DFT results

Compound, System, Functional, Remark, Result
a-SiO2 (4.1 OH/nm²), "band of the twist of CH2 bonded to C and N (mixed with the rock of CH3 bonded to C; 3 modes per cell) at the reacting site before the step O-H* + O-Hf(NEtMe)3* → (O)2Hf(NEtMe)2* + HNEtMe (earlier: Hf(NEtMe)4 binds at O-H and loses NEtMe as HNEtMe), slab model with a cell area of 1.5 nm²", DFT (PBEsol), "not checked against measurements; one small patch, and a learned potential made the glass; rough, from few k-points", sum of the two in-plane components of the infrared intensity per cell 14 km/mol
β-Si3N4(0001) functionalized with NH2 at 6.0/nm² and NH at 6.0/nm², "band of the antisymmetric Si-N stretch of NH bonded to two Si (mixed with the bend of NH bonded to two Si; one mode per cell) at the reacting site before the step N-H* + MoF6 → N-MoF5* + HF, slab model with a cell area of 1.5 nm²", DFT (PBEsol), "not checked against measurements; less sure, as it couples to atoms that were held", infrared band strength per cell for out-of-plane polarisation 3.5 km/mol
"(001) face of silicon (2×1 structure, rest of the surface covered with H)", "band of the Ge-H stretch of GeH bonded to two Si (one mode per cell) at the reacting site after the step Cl* + H* → HCl(g) (with both atoms from the first of two neighbouring top atoms that aren't dimerised (SiH-Cl and GeH-H); each site atom also has an outer H), slab model with a cell area of 2.4 nm²", r²SCAN+rVV10, "not checked against measurements; this method's intensities are noisy on Si and Ge, and weak ones by twofold or more; the product may have lower forms", infrared band strength per cell for out-of-plane polarisation 25 km/mol